Calculated properties

Formula  Space group  Method  Result
TaCo6Al5  Cmmm, no. 65  r²SCAN  volume 12 Å³ per atom
Sr3SbI3  Pm-3m, no. 221  r2SCAN+rVV10  energy above hull 9 meV/atom; cohesive energy 3.61 eV/atom; density 4.35 g/cm³; formation energy with spin-orbit coupling -1.738 eV/atom
SbTe  P-3m1, no. 164  r2SCAN+rVV10  bulk modulus 33 GPa
Cs8In2O7  P21/c  r2SCAN+rVV10  mean Bader basin volume (Cs) 34.9 Å³; mean Bader basin volume (In) 15.2 Å³; mean Bader basin volume (O) 18.3 Å³